Computed values

1. La2Pd3ZnSn4 (C222): PBEsol lattice constant a 6.353 Å, lattice constant b 6.365 Å, lattice constant c 10.96 Å
2. Sc3AlN4 (P2/m), Ge incorporated on the Al sublattice, 1 in 4: r2SCAN lattice constant a 5.422 Å, lattice constant b 3.116 Å, lattice constant c 10.36 Å, mean distance from the doped site to its 6 nearest neighbours 2.159 Å, change in volume per atom 0.998 %